Calculated properties

Compound, Symmetry, Method, Remark, Energy difference ΔE with respect to the Pm-3n phase [meV/atom]
Ti3Te, Pm-3m, HSE12s, doubtful: it includes the strain energy of another functional's geometry, 1.40